Calculated properties

formula	case	theory	remark	result
shorted MIM capacitor with a wurtzite AlN(0001) layer and SrVO3(001) electrodes (VO2 termination)	8 cation planes thick, cubic perovskite SrVO3 strained to fit the film, abrupt single-domain model, at the interface that the polarization points toward	r2SCAN+rVV10	not checked against measurements; an electrode reconstructed	areal density of contacts from the film's Al to the electrode's O 12.0 per nm²; shortest length of contacts from the film's Al to the electrode's O 1.76 Å; mean length of contacts from the film's Al to the electrode's O 1.81 Å; areal density of contacts from the film's Al to the electrode's V 16.0 per nm²; shortest length of contacts from the film's Al to the electrode's V 2.82 Å; mean length of contacts from the film's Al to the electrode's V 2.98 Å
(0001)-oriented wurtzite AlN between short-circuited oxygen-terminated IrO2(101) electrodes	8 cation planes thick, rutile IrO2 strained to fit the film, single domain, at the interface that the polarization points away from	r2SCAN+rVV10	not checked against measurements; an electrode reconstructed; an interface reacted	areal density of contacts from the film's Al to the electrode's O 16.0 per nm²; shortest length of contacts from the film's Al to the electrode's O 1.74 Å; mean length of contacts from the film's Al to the electrode's O 1.84 Å; areal density of contacts from the film's N to the electrode's Ir 14.0 per nm²; shortest length of contacts from the film's N to the electrode's Ir 1.86 Å; mean length of contacts from the film's N to the electrode's Ir 2.03 Å